Computed values

Calculations on NbTiSr₂O₆ (P4/mmm) (uniaxial strain ε = -0.8% along [001]) with MACE-MPA-0 (machine-learned potential) yield a V/N of 12.9 Å^3/atom.
With PBE, we obtain for TaNb2N3 (Cmcm) (Cmcm order with 56% unlike pairs) a near-Fermi-level density of states (DOS, window half-width ≈ 0.4 eV) of 0.196 states/eV per atom and an energy relative to the ordered Amm2 structure of -1.331 meV atom⁻¹.
With PET-OMAD-S (machine-learned potential), we obtain for a sheet of GaSe a mean in-plane stiffness (2D Young's modulus) of 65.40 N/m.
Calculations on Li₃SbTe₄ (P4̄3m) with PBE yield a theoretical E_gap of 0.78 eV.
With Tersoff (force field), we obtain for Ge₂Si (I4̄m2) (ε_biax = -2% in the (110) plane) a V/N of 21.2 Å^3/atom.
Calculations on a sheet of HfMoTe4 (-0.8% biaxial strain in its plane) with r2SCAN yield an avg. NN distance rNN of 2.778 Å, a distance between the outermost atomic planes of 3.838 Å, a minimum first-shell distance around Hf of 2.832 Å and a maximum distance from Hf to its first-shell neighbors of 2.928 Å.
Calculations on a sheet of Hf2Pt2Se3S5 with PBE yield an EA of 4.72 eV.
With PBE, we obtain for InGaTe2 (I4/mcm) (+2.4% biaxial strain in the (001) plane) a lowest zone-center optical phonon frequency (negative if imaginary) of -29.99 cm^-1.